DFT results

r2SCAN+rVV10 gives the reaction Mo(PhEt)2 → C16H19Mo* + H* (by C-H scission; Mo(PhEt)2 = bis(ethylbenzene)molybdenum) at a full inhibitor layer of ethanol (bound by EtOH → C2H5O* + ½ H2; 5.9 per nm²) on clean (110) facet of Mo (slab cell with a surface area of 1.54 nm²) (remark: not checked against measurements; an unconfirmed saddle) an energy of the transition state with respect to the separated reactants of 0.64 eV, an activation barrier from the adsorbed state of 1.14 eV and a ΔETS = ETS(with inhibitor) − ETS(without inhibitor), best site on each surface of 4.17 eV.
r2SCAN on r2SCAN+rVV10 geometries predicts that the reaction Si-OH + HF → Si-F + H2O of one molecule with one Si-OH bond in amorphous SiO₂ containing one OH for every six silicon atoms (simulated as Si₃₆O₇₅H₆) (at one 1.62 Å bond selected for a low transition-state energy, attacked Si coordinated by 4 O, leaving O by 1 H and 1 Si, Si–O–H angle 122°) (remark: barely checked against measurements; the glass is a bond-switching model; probably about 0.2 eV too low, to judge by coupled cluster on molecules; the highest of 2 saddles; counted from a lower form of the glass) has an E(TS) − E(free molecule) − E(empty glass) of 0.52 eV.